Task: estimate the r2SCAN with spin–orbit coupling result for C18H20CdN6O8 [P-1, no. 2].
Answer: valence spin splitting 0.00 meV, valence spin splitting coefficient α 0.00 eV Å, conduction spin splitting 0.00 meV and conduction spin splitting coefficient α 0.00 eV Å

Task: estimate the r2SCAN result for the erbium gold telluride Er7Au2Te2 [C2/m, no. 12] (remark: metallic, and in good metals electrons carry most of the heat).
Answer: bulk over shear modulus 1.80, longitudinal sound speed 3.37 km/s, transverse sound speed 1.90 km/s, mean sound speed 2.12 km/s, Debye temperature 211 K and minimum lattice thermal conductivity 0.45 W/(m K)

Task: estimate the r2SCAN+U result for the thallium uranium oxide TlU2O6 [Imma, no. 74].
Answer: calculated band gap 1.48 eV

Q: What does r2SCAN give for Hf4AlC2Se [P-6m2, no. 187]?
A: The elastic constant (C11) is 314 GPa, the elastic constant (C12) is 70.6 GPa, the elastic constant (C13) is 81.5 GPa, the elastic constant (C33) is 294 GPa and the elastic constant (C44) is 124 GPa.

Task: estimate the r2SCAN result for the potassium lithium lead fluoride KLiPbF6 [P-31c, no. 163].
Answer: energy above hull 16 meV/atom, cohesive energy 3.78 eV/atom, density 4.15 g/cm³ and formation energy with spin-orbit coupling -2.581 eV/atom

Q: What does r2SCAN give for YHfCu4 intermetallic [P4/mmm, no. 123]?
A: The colour CIELAB (L*) is 76, the colour CIELAB (a*) is 2, the colour CIELAB (b*) is 5 and the colour CIELAB (C*) is 5.

Q: What does r2SCAN with spin–orbit coupling give for NaTl2F3 [Immm]?
A: The valence spin splitting is 0.00 meV, the valence spin splitting coefficient α is 0.00 eV Å, the conduction spin splitting is 0.00 meV and the conduction spin splitting coefficient α is 0.00 eV Å.

Q: What does r2SCAN give for the titanium tin selenide Ti5Sn3Se [P63/mcm, no. 193]?
A: The states at the Fermi level per eV per atom of its element (Ti 3d) is 0.91, the states at the Fermi level per eV per atom of its element (Sn 5s) is 0.003, the states at the Fermi level per eV per atom of its element (Sn 5p) is 0.056 and the states at the Fermi level per eV per atom of its element (Se 4p) is 0.051.